| formula | space group | system | theory | remark | result |
|---|---|---|---|---|---|
| Sc2Ru12P7 | P-6, #174 | r2SCAN-relaxed structure | DFT-PBEsol | - | product ρλ of resistivity and mean free path (constant mean free path, along a) 50.5 ×10⁻¹⁶ Ω m²; product ρλ of resistivity and mean free path (constant mean free path, along c) 13.4 ×10⁻¹⁶ Ω m²; product ρλ of resistivity and mean free path (constant mean free path, from the conductivity's mean over directions) 26.3 ×10⁻¹⁶ Ω m² |
| the gas-phase reaction SbH2(NHtBu) → SbH2 + NHtBu | - | - | ωB97M-V//PBE0-D3(BJ) | not checked against measurements | bond dissociation enthalpy at 298 K 229.3 kJ/mol; Gibbs energy of reaction at 298 K and 1 bar 177 kJ/mol; Gibbs energy of reaction at 500 K and 1 bar 141 kJ/mol; Gibbs energy of reaction at 700 K and 1 bar 106 kJ/mol |
| Zr5CSb3 | P63/mcm | r2SCAN structure | hybrid DFT (HSE06) | - | mean Fermi velocity 2.94 ×10⁵ m/s |
| amorphous SiO2 with 4.1 OH groups/nm² | - | C atom (in C2H8NSi; bonded to 3 H and N; one of 2 alike) of the adsorbed product of the step O-SiH(NMe2)2* → O-SiH2(NMe2)* + MeN=CH2 (earlier: SiH(NMe2)3 binds at O-H and loses NMe2 as HNMe2), 0.69 nm⁻² coverage | HSE06 ΔSCF on r²SCAN+rVV10 geometries | its lab check passed, but had no case like this; one small patch, and a learned potential made the glass; the surface is metastable, as it has a lower form; the product may have lower forms | core-level C 1s binding energy (from the vacuum level of the adsorbate-free surface, calibrated to one measured line) 291.42 eV |
| Si dangling bond (backed by two Si and one O) with added F near the interface of HfO2/SiO2 on Si(001) | - | depth 0.5 Å in the Si, lower (001) face against SiO2, interface 4 | DFT (r2SCAN) | one site in one model; the site was built around H, so may be tight; a lower structure may be missing; not checked against measurements | binding energy (positive if bound) relative to a free F atom (charge 0 before and after) 6.36 eV; binding energy (positive if bound) relative to a free F atom (Fermi level at the VBM of Si) 6.36 eV; binding energy (positive if bound) relative to a free F atom (Fermi level at mid-gap of Si) 6.36 eV; binding energy (positive if bound) relative to a free F atom (Fermi level at the CBM of Si) 6.36 eV |
| beta-Ga2O3 | - | platinum substituting for gallium, direction-averaged, octahedral Ga position, defect charge +1, N_defect = 1 x 10^20 cm^-3, carrier scattering of phonons omitted | PBEsol (partly with r²SCAN force constants) + T-matrix and Boltzmann transport | the same calculation in r2SCAN missed its lab check on dopants that give free carriers; the defect's scattering is probably a little low | lattice thermal conductivity at 300 K (free paths limited by boundaries to 20 nm) 5.40 W/(m K); lattice thermal conductivity at 300 K (free paths limited by boundaries to 100 nm) 8.54 W/(m K); lattice thermal conductivity at 300 K (free paths limited by boundaries to 1000 nm) 12.6 W/(m K) |
| Al3Zr | I4/mmm, #139 | random distribution of interstitial oxygen, tetragonal D0_23, ratio of defects to lattice sites 12.0:100 | DFT-PBEsol | - | density 4.11 g/cm³; volume change from the perfect crystal with as many sites (uncertain by 0.5 points or more) 6.3 % |
| hydroxylated α-Al2O3(0001) (15.3 bridging OH/nm²) | - | surface O atom (bonded to Al, and to W of the adsorbate; 0.5 Å above the adsorbate-free surface's top heavy atom) beside the adsorbed product of the step O-H* + WF6 → O-WF5* + HF, 0.73 nm⁻² coverage | r²SCAN on r²SCAN+rVV10 geometries | the product may have lower forms | Bader charge of O (ground state) -1.11 e; Bader charge of O (with the core hole, counting its charge) -0.70 e |
| gaseous CuO⁻ | - | anion of: copper monoxide | ωB97M-V//ωB97X-D3(BJ) | - | ground-state spin multiplicity 1 |
| TaC | Fm-3m, #225 | randomly distributed Ta vacancies, concentration 6% on the tantalum sublattice, 2.9 per 100 sites overall, frozen ions, orientationally averaged | r²SCAN + Kubo-Greenwood on PBEsol geometries | not checked against measurements | residual resistivity 34.4 μΩ cm; residual resistivity per defect concentration 12 μΩ cm per % of sites |
| 2H-WS2 | - | tantalum substituting for tungsten | DD-RSH-CAM | this method missed its lab check | highest stable charge 0.00 e; lowest stable charge -1 e |
| neutral C atom interacting with a neutral Sn atom in vacuum | - | lowest-energy electronic solution found, head-on encounter, energy as ECM | scalar-relativistic CCSD(T) | not checked against measurements | distance of closest approach (at 1000 eV) 0.4254 Å; distance of closest approach (at 3000 eV) 0.2712 Å |
| N<sub>2</sub>H<sub>4</sub>* dissociation to NH<sub>2</sub>NH* + H* at the (111) surface of nickel | - | - | RPBE//rev-vdW-DF2 | not checked against measurements | reaction energy (each species adsorbed separately) -0.36 eV |
| monoclinic Hf0.5Zr0.5O2, space group P21/c, doped with erbium (18.8% of cation sites) and containing 4.69% compensating oxygen vacancies | - | relaxed lattice parameters and positions (zero stress), one Hf13Zr13Er6O61 SQS, no configurational averaging | r²SCAN+rVV10 | not checked against measurements | shortest edge of the pseudocubic cell 5.180 Å; middle edge of the pseudocubic cell 5.214 Å; longest edge of the pseudocubic cell 5.322 Å |
| gaseous GeH3(NH2) | - | name: aminogermane | PBE0-D3(BJ)//ωB97X-D3(BJ) | not checked against measurements | vertical ionization energy 9.62 eV; adiabatic ionization energy 8.95 eV |
| the aqueous cleavage of the Ga-N bond of Ga(OH)2(H2O)-NHGa(OH)2(H2O) (a cluster model of GaN) by two HF | - | 3 further explicit waters, etchant at 1 mol/L, its parts already together, a path on which the metal first binds the new group | LC-ωPBE-D3(BJ)/SMD//B3LYP-D4 | this method missed its lab check; no saddle was found, so a constrained structure stands in for it; includes the metal's uptake of water; the metal may hold too few waters; forms with a further bridge, which can be much lower, were left out | Gibbs energy of the third transition state relative to the separated reactants (Ga-N breaks and H transfer, 25 °C) 15.4 kJ/mol |
| beta-Si3N4 | P63/m, #176 | germanium substituting for nitrogen, charge -2, spin 1/2, on the N site with 3 Si at a mean 1.74 Å, about Cs symmetry, nucleus: Si with 3 N at 1.77 to 1.83 Å and 1 Ge at 2.19 Å, with the most spin | DD-PBE0 on HSE06 geometries | this charge is never the stable one; the isotropic part lacks core polarization | isotropic ²⁹Si hyperfine coupling a -356 MHz; axial ²⁹Si hyperfine coupling b (A∥ = a + 2b) -29.3 MHz |
| SiMe3(OMe) adsorbed on hydroxylated monoclinic ZrO2(-111), with 4.5 bridging OH per nm² | - | 0.75 intact molecules per nm² | RPBE-D3//r²SCAN+rVV10 | not checked against measurements; a bond of the surface opens | adsorption energy (negative if bound) -0.95 eV |
| Cl-substituted (112)[1-10] STGB (Mo site) of C11b MoSi2 | - | solute coverage 4.89 atoms/nm² | LAK + Landauer transport | the same calculation in r2SCAN missed its lab check on pure metals' clean boundaries; the solute changed the boundary's structure; may not be converged; sensitive to the cell, as the crystal has few channels | specific resistance added to the clean boundary's 76.7 fΩ m²; specific resistance 93.0 fΩ m²; mean electron reflection probability 91.5 %; Landauer conductance per area 0.009840 ×10¹⁵ S/m² |
| gas-phase reaction YCl2(NEt2) → YCl2 + NEt2 | - | - | a collision-limit estimate on PBE0-D3(BJ) | not checked against measurements | log10 of an upper bound on the high-pressure rate constant in s⁻¹ (200 °C) -20.2; log10 of an upper bound on the high-pressure rate constant in s⁻¹ (300 °C) -13.3; log10 of an upper bound on the high-pressure rate constant in s⁻¹ (400 °C) -8.5 |
| step from cyclo[CH(O)CH2CH2CHCHCH]* and O* (initial state) to cyclo[CH(O)CH2CHCHCHCH]* and OH* (final state) on the Rh(111) facet | - | - | r²SCAN+rVV10//rev-vdW-DF2 | the same calculation in rev-vdW-DF2 missed its lab check; the slab's lower magnetic state isn't used | activation barrier from the separately adsorbed reactants 1.42 eV |
| wurtzite AlN | P63mc | Mn on Al's site, charge -1, 5 unpaired electrons, no free-carrier scattering, 1e20 defects/cm³ | PBEsol (partly with r²SCAN force constants) + T-matrix and Boltzmann transport | the same calculation in r2SCAN missed its lab check on dopants that give free carriers; the defect's scattering is probably a little low; leaves out scattering by the defect's spin or reorientation | mean phonon-defect scattering rate from the force-constant change alone (2 THz) 0.20 ns⁻¹; mean phonon-defect scattering rate from the force-constant change alone (3 THz) 1.1 ns⁻¹; mean phonon-defect scattering rate from the force-constant change alone (4 THz) 4.3 ns⁻¹; mean phonon-defect scattering rate from the force-constant change alone (6 THz) 92 ns⁻¹; mean phonon-defect scattering rate from the force-constant change alone (8 THz) 79 ns⁻¹; mean phonon-defect scattering rate from the force-constant change alone (12 THz) 66 ns⁻¹ |
| aqueous cleavage of the Ga-O bond of Ga(OH)2(H2O)-OIn(OH)2(H2O) (a cluster model of an oxide of In, Ga, Zn or Sn, such as IGZO or ITO) by H2O2 (keeping its O-O bond) | - | 3 additional explicit H₂O, etchant at 1 mol L⁻¹, path starting with binding of the new group at the metal center | ωB97M-V/C-PCM//B3LYP-D4 | this method missed its lab check; the metal has fewer neighbors than in many solids, so may react far more easily than its film; the metal may hold too few waters; ωB97M-V's barriers on metals are below measured ones; forms with a further bridge, which can be much lower, were left out | Gibbs energy barrier at 25 °C (largest rise from the reactants or any minimum reached first) 42.9 kJ/mol; log10 of the Eyring rate per bond in s⁻¹ (25 °C, 1 mol/L of etchant) 5.3 |
| w-Al0.67Sc0.33N with Zn at 18.8% of the metal sites and charge-balancing vacancies at 6.25% of the N sites | - | stress-free, one Al23Sc16Zn9N45 SQS, most favourable unconstrained ferroelectric reversal path identified in a cell of 48 f.u. | HSE06 on r²SCAN+rVV10 geometries | - | calculated band gap (at the transition state) 1.7 eV |
| α-SnO | P4/nmm, #129 | interstitial sodium | hybrid DFT (HSE06) | - | distance from the Na atom to its nearest neighbour, O (charge +1) 2.34 Å |
| AlMe3 adsorbed on Si0.5Ge0.5(100), with OH on each dimer's Si and H on its Ge, on alternate sides of the row | - | coverage 0.82 per nm², reacted: split into AlC2H7O (with OH from the surface, unbound) and CH3 (on Si), 1 Al-C bond opened | ωB97M-V//r²SCAN+rVV10 | not checked against measurements; one random arrangement of the alloy; counts from the monomer, though the vapour can be largely dimers; other products may be lower | reactive adsorption energy from the gas (negative if exothermic) -1.63 eV |
| CsCl-type IrAl(110) with 15.8 O atoms/nm², randomly deposited and annealed | - | arithmetic mean, n = 2 samples, simulation cell 101 Å² in area | PBEsol + Boltzmann transport | the same calculation in r2SCAN missed its lab check on pure metals; a wider cell would probably scatter more | diffuseness 1 - p of electron scattering (share of drift momentum lost, 0 if specular) 0.523; added resistivity times thickness per surface of a thick film (averaged over current directions) 21.37 μΩ cm nm; added resistivity times thickness per surface of a thick film (current along [001]) 16.08 μΩ cm nm; added resistivity times thickness per surface of a thick film (current along [1-10]) 26.48 μΩ cm nm |
| RhSi | Pnma, #62 | (101) surface, outer planes as cut: Rh2/Si/Si/Si at depths of 0.0/0.2/0.7/1.8 Å, axes: 5.6 × 3.1 × 6.4 Å | RPBE//rev-vdW-DF2 | not checked against measurements | surface energy 1.8 J/m2 |
| gaseous triaz⁺ | - | singlet, cation of: the neutral radical of the 1,3-diisopropyltriazenido ligand | ωB97X-D3(BJ) | - | least positive Hirshfeld charge on one CH3 group 0.10 e; most positive Hirshfeld charge on one CH3 group 0.12 e; Hirshfeld charge on each CH group 0.14 e; least positive Hirshfeld charge on one N atom 0.03 e; most positive Hirshfeld charge on one N atom 0.23 e |
| WO2F2/t-WSi2(112) (Si-terminated) | - | - | rev-vdW-DF2 | - | shortest bond from adsorbate W to surface W 2.54 Å; shortest bond from adsorbate W to surface Si 2.70 Å; shortest bond from adsorbate O to surface Si 1.67 Å; W-F bond length within the adsorbate 1.89 Å; longest W-O bond length within the adsorbate 1.96 Å |
| amorphous In-Ga-Zn-O (In:Ga:Zn = 2:1:1) | - | O atom (bonded to 1 In, 1 Ga and 1 Zn; 3.01 Å from the defect) at an O vacancy holding one H (charge -1; as H on metal; the missing O was bonded to 1 In, 1 Ga and 1 Zn; nearest metals Zn at 1.9 Å, In at 2.2 Å, Ga at 2.4 Å, Ga at 3.0 Å and Ga at 3.4 Å) | DFT (r2SCAN) | not checked against measurements; a learned potential made the glass; metals trap two of the electrons, and in HSE06 such forms are almost never as stable as charge +1; includes a lasting rearrangement of the glass; without the cell's charged background, about 0.2 eV higher per unit of positive charge; with the core hole its sign may differ | initial-state O 1s binding-energy shift (relative to its element's mean in the defect-free film) -0.26 eV; initial-state O 1s binding-energy shift (relative to the same atom without the defect) -0.05 eV |
| gaseous MnH(CO)5⁺ | - | doublet, cation of: pentacarbonylhydridomanganese | ωB97X-D3(BJ) | - | Hirshfeld charge on the Mn atom 0.07 e; Hirshfeld charge on the H atom 0.00 e; least positive Hirshfeld charge on one carbonyl ligand 0.15 e; most positive Hirshfeld charge on one carbonyl ligand 0.22 e; Hirshfeld spin population on the Mn atom 0.93; Hirshfeld spin population on the H atom -0.01 |